Computed values

Hg3SeS2 in Imm2 by r2SCAN+rVV10 (remark: only rough, in a semimetal) -> ratio of the second-greatest to the greatest of the three principal plasma energies 0.81